Simulation summary

| Crystal | Space group | System | measured | Functional | Remark | Result |
|---|---|---|---|---|---|---|
| SrRuIrSi2 | I-4m2 | (100) surface, 12.5 Å film | - | HSE06 | - | work function 3.9 eV |
| cubic FeAl intermetallic | Pm-3m | Nb incorporated on the Al sublattice, 1 in 16 | - | r2SCAN | doubtful: the cells may be in different spin or electronic states, so their differences needn't come from the stated change | density of states within about 0.4 eV of the Fermi level 0.553 states/eV per atom; spin polarisation near the Fermi level -42.14 %; net spin moment of the cell 10.56 μB; largest spin moment on one atom 2.018 μB |
| In3Al3B2N8 | Cmm2 | - | - | r2SCAN | - | lattice constant a 6.231 Å; lattice constant b 6.267 Å; lattice constant c 8.829 Å |
| monoclinic Ti3AgAl4 intermetallic | P2/m | W incorporated on the Ti sublattice (next to 8 Al and 4 Ti), 16.7% W | - | PBEsol | - | density of states within about 0.4 eV of the Fermi level 0.636 states/eV per atom |
| orthorhombic WRu6Al5 intermetallic | Cmmm | (0 1 0) facet, 12.7 Å film | - | r2SCAN | - | mean distance to the nearest neighbour 2.569 Å; distance between the film's outermost nuclei 10.61 Å; shortest distance between two atoms 2.541 Å |
| monoclinic indium gallium selenide (InGaSe3) | P21/m | 2D sheet, 3 layers | - | GAM | - | hole mass (harmonic mean over directions) 0.496 m_e |
| tetragonal ordered Ga0.2Al0.8As0.4Sb0.6 | I-4m2 | Ge incorporated on the Ga sublattice, 1 in 5 | - | r2SCAN | - | lattice constant a 4.243 Å; lattice constant c 29.81 Å; mean distance from the doped site to its 4 nearest neighbours 2.581 Å; change in volume per atom 0.453 % |
| monoclinic TaWS3Se | Pm | 2D sheet, 3 layers | - | HSE06+D3(BJ) | - | density of states within about 0.2 eV of the Fermi level 0.273 states/eV per atom |
| trigonal tungsten molybdenum tin sulfide (WMo2SnS8) | P3m1 | neutral Mo vacancy (site 2 of 2), 36-atom cell | - | PBEsol+DMFT | - | largest lasting moment of a d shell in the paramagnet 0.069 μB; largest instantaneous moment of a d shell 1.754 μB |
| V5Cr4Zn | P4/mmm | (110) surface, 8.2 Å film | - | PBEsol | - | computed band gap 0.0 eV |
| tetragonal yttrium nickel copper silicide (YNiCuSi2) | I-4m2 | - | - | r2SCAN | - | density of states within about 0.4 eV of the Fermi level 0.393 states/eV per atom |
| hexagonal Mg4IrPtAl2 intermetallic | P-6m2 | - | - | r²SCAN+SOC | doubtful: it includes the strain energy of another functional's geometry | energy of formation -0.7 eV per atom |
| cubic titanium indium oxide (Ti6In2O) | Fm-3m | - | - | LDA | doubtful: it includes the strain energy of another functional's geometry | energy of formation -0.9 eV per atom |
| tetragonal ordered Sn0.75Ge0.25Te0.375Se0.625 | I4/mmm | - | - | PET-OMAD-S (machine-learned potential) | - | shear modulus (Hill average) 20.97 GPa; Young's modulus (Hill average) 54.75 GPa; highest zone-centre vibration of the computed cell 136.7 cm⁻¹; Poisson's ratio (Hill average) 0.305 |
| rhombohedral BeZnSeTe | R3m | Sb incorporated on the Se sublattice, 1 in 7 | - | PBEsol+U | doubtful | computed gap between filled and empty levels 0.000 eV |
| Al6P3As2Sb | Cm | neutral As-on-P antisite (site 1 of 3), 36-atom cell, from the pure elements | - | MS-PBEl | doubtful: it includes the strain energy of another functional's geometry | defect formation energy 0.3 eV |
| Mg2Au2Ag | P4/mbm | neutral Mg-on-Ag antisite, 30-atom cell, from the pure elements | - | LDA | doubtful: it includes the strain energy of another functional's geometry | defect formation energy -0.9 eV |
| Sr2Pd | Pnma | (001) surface, 4.8 Å film | - | r²SCAN+SOC | - | computed band gap 0.0 eV |
| orthorhombic ordered Mg0.125Hg0.125Zn0.75S0.5Se0.5 | Fmm2 | - | - | PET-OMat-S (machine-learned potential) | - | shear modulus (Hill average) 25.60 GPa; Young's modulus (Hill average) 66.92 GPa; highest zone-centre vibration of the computed cell 345.5 cm⁻¹; energy of mixing from HgZn3S2Se2 and MgZn3S2Se2 in the Pmm2 structure -0.586 meV/atom; Poisson's ratio (Hill average) 0.307; longitudinal speed of sound in a polycrystal 4.382 km/s |
| orthorhombic calcium magnesium antimonide (CaMgSb2) | Pmmn | - | - | r²SCAN+D3(BJ) | - | computed band gap 0.0 eV |
| tetragonal Np2Pd2In intermetallic | P4/mbm | - | - | HSE06 | not the ground state | net moment 1.6 μB per atom |
| LiNbO3-type MgTiO3 | R3c | Ag incorporated on the Mg sublattice, 1 in 8 | - | PBEsol | - | net spin moment of the cell 1 μB; largest spin moment on one atom 0.411 μB |
| Fe2NiAs | I-4 | (110) surface, 12.9 Å film | - | PBEsol | - | density of states within about 0.2 eV of the Fermi level 0.893 states/eV per atom; spin polarisation near the Fermi level -41.67 %; largest spin moment on one atom 2.597 μB |
| orthorhombic ordered CsMg0.5Cd0.5Sb0.5As0.5 | I212121 | - | - | M06-2X | - | computed band gap 2.9 eV |
| 15R-SiC | - | - | band gap = 3.0 eV (15R, indirect) | DD-PBE0 | - | computed widest gap near the Fermi level 2.930 eV; computed gap between filled and empty levels 2.930 eV |
| trigonal PbBAsO5 | P31 | neutral interstitial B, 24-atom cell, from the pure elements | - | r2SCAN | - | defect formation energy -1.2 eV |
| rhombohedral Cd4Zn3SeTe6 | R3m | Sb incorporated on the Te sublattice (site 3 of 6), 1 in 18 | - | r2SCAN | - | lattice constant a 4.440 Å; lattice constant c 77.10 Å; mean distance from the doped site to its 4 nearest neighbours 2.705 Å; change in volume per atom -0.192 % |
| orthorhombic Ga2BN2P(1 0 0) surface | Imm2 | 8.0 Å film | - | HSE06 | - | ionization potential 5.9 eV |
| cubic Ti2NbIn intermetallic | Fm-3m | (1 1 0) facet, 6.9 Å film | - | HSE06 | - | computed band gap 0.0 eV |
| BiTeS | C2/m | - | - | PET-OMAD-S (machine-learned potential) | - | energy of formation -0.2 eV per atom |
| KPtO6I | P312 | (11-20) surface, 5.2 Å film | - | PBEsol | - | electron affinity 4.9 eV |
| trigonal rubidium potassium iodide (RbK2I3) | P-3m1 | neutral I vacancy (next to 3 K and 3 Rb), 24-atom cell | - | r2SCAN | - | mean outward shift of the defect site's first shell of neighbours -0.035 Å; largest shift of a host atom 0.051 Å |